Ni(111) slab with an adatom, reaction NiCl2* + CO(g) → NiCl2(CO)* at the added Ni atom (originally bonded to 3 Ni), in-plane supercell area: 1.30 nm2; RPBE//r²SCAN+rVV10 (remark: not checked against measurements; a state may be metastable); reaction energy of ligand uptake -0.83 eV
subsurface interstitial O under the Ru(10-11) surface, the most weakly bound atom of an adsorbed layer of 15.1 O atoms/nm² (10 per cell), with the others left on the surface, most stable site up to 2.15 Å deep; r²SCAN+rVV10 on rescaled rev-vdW-DF2 geometries (remark: the same calculation in rev-vdW-DF2 missed its lab check on pure metals); E − E(O on surface) 0.80 eV
amorphous In-Ga oxide (In:Ga = 2:1), O atom (bonded to 3 In at 2.08 to 2.24 Å), defect-free, quenched sample 4; LAK on r²SCAN geometries (remark: such values missed their lab check; a learned potential made the glass); ¹⁷O quadrupolar coupling constant C_Q 5.65 MHz
reaction Rh(acac)(CO)2* + O* → Rh(CO)2* + CH3C(O)2CHC(CH3)O* on Rh(211) precovered with 7.9 O per nm², 1.78 nm² cell, acac: acetylacetonate; harmonic transition-state theory on optB88-vdW//rev-vdW-DF2 (remark: the same calculation in rev-vdW-DF2 missed its lab check on clean surfaces' barriers; the surface itself rearranges; the layer rearranges into a higher form than its reference, and a lower one may exist; the barrier may be too low, as DFT didn't follow the whole path; DFT didn't follow the whole path; may be too fast, as any rise to the separated fragments isn't counted); lg(k_f/s⁻¹) at 200 °C, site-normalised, unit coverages -3.9; lg(k_f/s⁻¹) at 300 °C, site-normalised, unit coverages -1.2; lg(k_f/s⁻¹) at 400 °C, site-normalised, unit coverages 0.7
Ta segregated at the Σ7 (321)[-111] symmetric tilt grain boundary in fcc Ir, one solute per 0.83 nm² of boundary area; GGA-PBEsol (remark: only its sign in r2SCAN was checked against measurements); Rice-Wang change in cleavage work per impurity atom (negative when embrittling), impurity left in place on cleavage 0.24 eV
interstitial H near the interface of nitrided SiO2 on Si0.75Ge0.25(110) strained to Si, 9.5 Å into Si0.75Ge0.25 from interface 1, Si coordination 2 (charge +1) and 1 (charge -1); HSE06 (remark: one site in one model; this method missed its lab check); effective correlation energy U_eff at charge state 0 -0.44 eV
Sn atom inserted into amorphous WSi2, initially placed in the largest voids and relaxed, averaged over sites; r²SCAN (remark: a learned potential made the glass); QTAIM charge of Sn at the saddle point of the hop with the smallest migration barrier 0.30 e; Bader volume of Sn at the saddle point of the lowest-barrier hop 18.7 Å3; magnetic moment on Sn at the transition state for the lowest-energy-barrier hop 0 μ_B; shortest interatomic distance to Sn at the saddle point of the minimum-barrier jump 2.60 Å
borosilicate glass with 4 B per 15 Si and one extra Mg atom, cell average, taking the minimum-energy configuration from each cell; HSE06 on r²SCAN geometries (remark: not checked against measurements; the glass is a bond-switching model); E(+2/0) - E_VBM 4.38 eV
PdSi (Pnma), unsupported nanowire of diameter 0.64 nm with its axis along [100], made, 12 atoms per unit cell, composition Pd6Si6, T = 300 K, transport along the wire axis; PBEsol on rescaled r²SCAN geometries (remark: not checked against measurements; gapped, so only thermal carriers conduct and the value is very unsure); ballistic Landauer conductance 1.15 G₀; conductance per unit cross-section in the ballistic limit 0.284 ×10¹⁵ S/m²; ballistic conductance per unit area relative to bulk 0.470; fraction of bulk conductivity at the same constant scattering time 0.132
2×1-reconstructed Ge(001), otherwise Cl-terminated, reaction Br* + H* → HBr(g) (recombinative desorption) at the two atoms of one dimer (Ge-Br and Sn-H), 2.56 nm² simulation cell; HSE06-D3(BJ)//r²SCAN+rVV10 (remark: r2SCAN+rVV10 missed its lab check on barriers); activation energy E_a 1.37 eV; reverse activation barrier measured from the adsorbed final state 0.31 eV; overall energy barrier including desorption (largest rise from any state to a later one) 1.72 eV
beta-Ga2O3 (C2/m), Li on Ga's site next to a vacancy of O, on the Ga site with 6 O neighbours at a mean 2.00 Å and the O site with 3 Ga neighbours at a mean 1.87 Å, net spin 1 μB at charge -1 and 0 μB at charge -2, in a metastable form at charge -1; DD-r²SCAN + one-dimensional multiphonon theory with HSE06 coupling (remark: one charge is never the lowest (negative U); such values missed their lab check badly, and real capture can be far faster); electron trapping cross-section at room temperature, direct multiphonon mechanism, trap charge -1 before capture 7e-16 cm²
hydroxylated monoclinic HfO2(001), with 7.6 bridging OH per nm², after adding 7.6 HF per nm², one impact of a neutral 50 eV Ar atom, incident along the normal, aimed at a point 0.1 Å from the highest Hf atom, on a line that passes 0.70 Å from F at the top and 1.99 Å from H at the top, slab at 0 K, at the moment of the greatest force on the projectile; PBEsol on r²SCAN geometries (remark: not checked against measurements; one trajectory, not a mean); E_pot − E_pot(slab at rest, projectile at ∞) 13.21 eV
Si, germanium on a lattice site paired with tellurium on a lattice site, N↑ − N↓ equivalent to 0 μB at q = +2 and 1 μB at q = +1; r²SCAN (remark: such values missed their lab check); photoluminescence linewidth at 0 K for recombination of a conduction-band electron with the defect in charge state +2 0.06 eV; full width at half maximum of the emission band at 0 K for hole capture at charge +1 0.07 eV
Au(100) slab, initially bare, with F surface coverage of 11.9 atoms per square nanometre, in-plane supercell area: 1.34 nm2; r²SCAN+rVV10 (remark: a rebuilt layer, which a real surface needn't reach); avg. Bader partial charge, added F on 2 Au -0.59 e; average F-Au distance for added F with 2 bonded Au neighbors 2.179 Å
clean amorphous Al2O3, C atom (in C2H5O; bonded to 2 H, O and C) of reacted EtOH (split into C2H5O (on Al) and H (on O)), surface concentration Γ = 0.90 nm⁻²; r²SCAN ΔSCF on r²SCAN+rVV10 geometries (remark: one small patch, and a learned potential made the glass; other products may be lower); C 1s binding energy (referenced to the vacuum level of the adsorbate-free surface, calibrated to one measured line) 291.78 eV
alpha-cristobalite SiO2 (101) surface carrying 4.9 × 10¹⁴ single silanols/cm², band of the Si-O stretch of OH bonded to Si (mixed with the bend of OH bonded to Si; motion of the slab's own bonds; the lower in wavenumber of 2 such; 3 modes per cell) at the reacting site before the step O-H* + Hf(MeCp)2Me(OMe) → O-Hf(MeCp)2Me* + MeOH, slab model with a cell area of 1.6 nm²; GGA-PBEsol; average length of the stretching bonds 1.641 Å
reactant adduct in the vapor-phase ligand-exchange step InF3 + SiH2Cl2 → InHF2 + SiHCl2F, calculated as a singlet; PW6B95-D3(BJ)//ωB97X-D3(BJ) (remark: not checked against measurements); enthalpy minus the summed enthalpies of the isolated reactants, all at 298 K -58.4 kJ/mol
gaseous PdF(acac), name: (acetylacetonato)fluoropalladium; binary-encounter-Bethe (BEB) theory on Hartree-Fock orbitals with an ωB97M-V threshold (remark: not checked against measurements); 70 eV total electron ionisation (EI) cross-section 18.0 Å²; 100 eV total electron ionisation (EI) cross-section 18.4 Å²; 200 eV total electron ionisation (EI) cross-section 15.7 Å²; 500 eV total electron ionisation (EI) cross-section 9.78 Å²; 1000 eV total electron ionisation (EI) cross-section 6.08 Å²
NbB2 (P6/mmm), Al migration by the vacancy mechanism, on Nb's site, paired with a vacancy of Nb; r²SCAN (remark: this method missed its lab check; the ideal crystal is unstable in this method); E_a for diffusion at constant c_v 5.08 eV
amorphous mixed oxide of indium, gallium and zinc in the atomic proportions 1:2:1, O atom (neighbours Ga at 1.88 Å (which has 3 O), Zn at 1.95 Å (5 O), Zn at 2.06 Å (4 O), In at 2.18 Å (6 O); 2.83 Å from the defect) at an O vacancy (charge +1; the missing O was bonded to 3 Ga; nearest metals Ga at 1.8 Å, Ga at 1.9 Å, Ga at 2.2 Å, Zn at 2.8 Å and Ga at 3.5 Å); HSE06 on r²SCAN geometries (remark: a learned potential made the glass; this form is never the stable one in HSE06); s contribution to the local spin moment in the PAW sphere 0.007 electrons; p-orbital spin population in the atom's PAW sphere 0.049 electrons
bare monoclinic ZrO2(-111), band of the symmetric C-H stretch of CH3 bonded to Si (3 modes per cell) at the reacting site after the step SiMe3(NMe2) → SiMe3* + NMe2*, 1.3 nm² cell; GGA-PBEsol (remark: such values missed their lab check in r2SCAN+rVV10; the product may have lower forms); intensity-weighted harmonic frequency ΣI_iω_i/ΣI_i 2943 cm^-1
H-covered Ge(110) with one adatom bound to each topmost Ge, etch step (*Ge)(*GeH)2Ge• + BCl3(g) → (*Ge)(*GeH)2GeCl + BCl2(g) (the dangling bond taking Cl from BCl3), lateral cell size: 1.36 nm²; RPBE//r²SCAN+rVV10 (remark: not checked against measurements); binding energy of the reactant to the surface (negative if bound) 0.20 eV; reaction energy from separated reactants to separated products 1.51 eV
GaN(10-10) with Ga–F and N–H capping, one per top atom, after 6.1 N per nm² have each given way to 3 F, reaction N(surface) + 3 HF(g) → 3 F(surface) + NH3(g), in-plane supercell area: 0.99 nm2; RPBE//r²SCAN+rVV10 (remark: not checked against measurements); mean reaction energy between zero coverage and this coverage -1.04 eV; average reaction energy from 4.1 per nm² to this coverage -1.65 eV
the aqueous cleavage of the Si-O bond of Si(OH)3-OGe(OH)3 (a cluster model of SiGe's oxide) by two HF, 3 further explicit waters, etchant at 1 mol/L, its parts already together, associative path; PBE0-D3(BJ)/SMD//B3LYP-D4 (remark: this method missed its lab check; the change with temperature is unreliable; a lower path may exist); lg(k/s⁻¹) per bond from Eyring theory at 80 °C and c(preassociated etchant) = 1 mol/L 3.3
interstitial hydrogen near the interface of an Al2O3 layer on In-terminated InAs(001), 2.0 Å into the InAs from interface 2, the lower cation-terminated (001) face of InAs against Al2O3, bonded to 1 As at charge +1, bonded to 1 In at charge -1; TASK (remark: one site in one model; a metastable level in HSE06; the same calculation in HSE06 missed its lab check); (0/-1) charge transition level above the VBM of InAs 0.35 eV
gas-phase formation of ZrHF3 and SiHCl2F from ZrF4 and SiH2Cl2 via ligand exchange; r²SCAN-D4//ωB97X-D3(BJ) (remark: not checked against measurements); 298 K reaction enthalpy 80.1 kJ/mol
gas-phase ligand exchange Ni(CH2CHCH2)Cp + Al(C2H5)3 → Ni(C2H5)Cp + Al(CH2CHCH2)(C2H5)2; r²SCAN-D4//ωB97X-D3(BJ) (remark: not checked against measurements; spin-contaminated); TS enthalpy at 298 K relative to separated reactants (singlet pathway, step 2 of 2) 88.7 kJ/mol
initially adsorbate-free CoSi2(111) with an outermost Si-Co-Si trilayer, bearing 16.4 adsorbed S atoms per nm², reaction S(g) → S(surface), in-plane supercell area: 1.10 nm2; rev-vdW-DF2//r²SCAN+rVV10 (remark: not checked against measurements; a rebuilt layer, which a real surface needn't reach); mean reaction energy between zero coverage and this coverage -4.06 eV
gaseous IF7, name: iodine heptafluoride; binary-encounter-Bethe (BEB) theory on G0W0 levels//ωB97X-D3(BJ) (remark: this method missed its lab check); peak total electron-impact ionisation cross-section 11.5 Å²
TiSi (Pnma), lithium-on-silicon substitution, rich limits from the elemental reference phases or the onset of spontaneous vacancy formation, neglecting secondary compound phases; PBEsol on r²SCAN geometries (remark: not checked against measurements); heat of solution of bulk lithium at the Ti-rich limit 0.60 eV; heat of solution of bulk lithium at the Si-rich limit 2.31 eV
Au at the Mo(110)/TiN(111) coincidence interface with N-terminated TiN, solute replacing the most compressed Mo atom, one per 0.98 nm², 14:13 surface-cell coincidence, 0.8° rotation, strain on TiN 0.2% and -2.7%; r²SCAN (remark: not checked against measurements; an idealized interface, with no sites tried inside the TiN); segregation energy from substitutional solution in bulk molybdenum (negative when the solute is bound) 1.03 eV
gaseous Cr(CO)5, name: pentacarbonylchromium; ωB97M-V//ωB97X-D3(BJ); adiabatic electron affinity EA_ad 1.89 eV